First-principles data

Within ωB97X-D3(BJ), gaseous GaH2(OMe)⁺ (doublet, cation of: dihydrido(methoxo)gallium) is found to have a ZPE correction of 1.424 eV, a lowest harmonic frequency of 78 cm^-1 and a maximum harmonic wavenumber ν̃_max of 3174 cm^-1.